Simulation summary

With AM05, we obtain for a (110) surface slab of Sr4Mg3Ag (slab thickness of about 11 Å, surface indexed in the ordered cell) a work function of 1.55 eV.
With r2SCAN meta-GGA, we obtain for the (001) facet of ScGe2 (Cmcm, #63) (9.4 Å thick film) a work function of 4.12 eV.
With HSE06 hybrid DFT, we obtain for the (110) facet of Au2GaSb (I-42d, #122) (6.4 Å thick film) (remark: doubtful: the cell's symmetry or starting geometry may have kept it from a lower structure) a work function of 4.68 eV.
With DFT (PBEsol), we obtain for the (11-20) facet of CoAu2AgIn (P3m1, #156) (4.3 Å thick film) (remark: doubtful: the cells may differ in a second way, such as a distortion that only some of them made, so their differences needn't come from the stated change) a work function of 4.42 eV.
With DFT (PBEsol), we obtain for the (10-10) facet of Hf3PtAl3Ge2 (P-62m, #189) (17.6 Å thick film) a work function of 3.74 eV.
Calculations on a (100) surface slab of Mg2Ir3Zn6 (~9 Å thick, indexed on the ordered crystal's axes, outermost Mg replaced by Cd) with DFT-LDA yield a work function of 3.98 eV.
Calculations on the (100) surface of RuB2 (Pmmn) (18.5 Å film) with DFT (PBEsol) yield a work function of 5.11 eV.
With r2SCAN meta-GGA, we obtain for the (110) facet of FeCo2Ni2 (I4mm, #107) (7.0 Å thick film) a work function of 4.53 eV.
Calculations on a (11-20) surface slab of BaAuSn (ca. 12 Å thick, outermost tin exchanged for lead) with HSE06 hybrid DFT yield a work function of 3.55 eV.
With vdW-DF3-opt1, we obtain for the (100) facet of MgHfBi (P4/nmm, #129) (10.8 Å thick film) a work function of 4.08 eV.
Calculations on the (101) facet of Ru2CoCuAl2 (P4/mmm, #123) (8.3 Å thick film) with HSE06 hybrid DFT yield a work function of 4.21 eV.
Calculations on the (110) facet of MgIr2In (Fm-3m, #225) (6.7 Å thick film) with r2SCAN meta-GGA yield a work function of 4.64 eV.
With MS0, we obtain for the (100) facet of ordered Ba0.5Ca0.5 (P4/nmm, #129) (14.0 Å thick film) a work function of 2.46 eV.
With HSE06+D3(BJ), we obtain for a sheet of HfTaSe2Te2 (C2/m) (2 layers) a work function of 4.51 eV.
Calculations on the (101) facet of RuNi4Al5 (P4/mmm, #123) (11.4 Å thick film) with OFR2 yield a work function of 4.35 eV.
Calculations on a (101) surface slab of CaCoSb2 (~8 Å thick, indexed on the ordered crystal's axes, outermost Sb replaced by Sn) with HSE06 hybrid DFT yield a work function of 3.82 eV.
Calculations on the (010) facet of ordered Zr0.4Ti0.6N (Immm, #71) (4.4 Å thick film) with r2SCAN+SOC yield a work function of 2.63 eV.
Calculations on the (110) facet of Pd5Cu4 (I4/mmm, #139) (5.7 Å thick film) with r2SCAN meta-GGA yield a work function of 4.99 eV.
With DFT (PBEsol), we obtain for a (010) surface slab of Cu3GeO4 (~11 Å thick, indexed on the ordered crystal's axes, outermost O replaced by Se) a work function of 4.84 eV.
Calculations on the (010) facet of Y5ZrN6 (C2/m, #12) (10.2 Å thick film) with r2SCAN+SOC yield a work function of 2.75 eV.
With vdW-DF2, we obtain for the (100) surface of Ni4Au3 (I4/mmm) (4.1 Å film) a work function of 4.51 eV.
With HISS, we obtain for the (010) surface of AgCu5 (Cmmm) (21.9 Å film) a work function of 4.24 eV.
With r2SCAN meta-GGA, we obtain for the (10-10) facet of Hf6ZrTi2 (P6/mmm, #191) (4.2 Å thick film) a work function of 3.54 eV.
Calculations on the (11-20) facet of InSn (P-6m2, #187) (14.6 Å thick film) with r2SCAN meta-GGA (remark: doubtful: the cells may differ in a second way, such as a distortion that only some of them made, so their differences needn't come from the stated change) yield a work function of 4.14 eV.